{"formula": "rhombohedral TiMoS4", "sg": "R3m", "xc": "rVV10", "bulk modulus [GPa]": 52}
{"formula": "B2 NiAl", "sg": "Pm-3m", "case": "applied [110]–[001] shear of +3%", "xc": "HSE06", "lowest optical phonon at the zone centre (negative if imaginary) [cm⁻¹]": 271.9}
{"formula": "rhombohedral MgHf2C", "sg": "R-3m", "xc": "LDA (VWN)", "density of states within about 0.2 eV of the Fermi level [states/eV per atom]": 0.472, "mean Fermi velocity [10⁵ m/s]": 3.572}
{"formula": "Bi2Te3-type In2Te3", "case": "[11-20] axis strained uniaxially by +1.5%", "xc": "r2SCAN+D3(BJ)-ATM+SOC", "density of states within about 0.2 eV of the Fermi level [states/eV per atom]": 0.248}
{"formula": "tetragonal CoSi2", "sg": "I4/mcm", "xc": "PBEsol", "remark": "without LO-TO splitting", "highest zone-center phonon [cm-1]": 435}
{"formula": "orthorhombic CdZnO2", "sg": "Pmc2_1", "xc": "GW (G₀W₀@r2SCAN)", "calculated band gap [eV]": 0.97}
{"formula": "Nb6RhAu", "sg": "Pm-3", "xc": "PBEsol", "volume [Å³/atom]": 17.0}
{"formula": "trigonal Pd2AuIn3", "sg": "P-3m1", "xc": "HSE06", "formation energy [eV/atom]": -0.52}